Computed values

[r²SCAN] rhombohedral La3O6Sn (No. 148): field gradient Vzz (La) = 6.64 ×10²¹ V/m², field gradient's asymmetry (La) = 0.80, quadrupole coupling size (La) = 33.1 MHz, highest NQR line (La) = 6.60 MHz